[vdW-DF-C09] CdMnSSe (space group P3m1), spins alternating (0001) planes (remark: doubtful: it includes the strain energy of another functional's geometry): E − EFM (FM-initialized reference) = -17.34 meV per Mn atom
[revPBE] Na2Mn2PAs (space group P4mm), spins alternating (100) planes (remark: doubtful: it includes the strain energy of another functional's geometry): E − EFM (FM-initialized reference) = -333.9 meV per Mn atom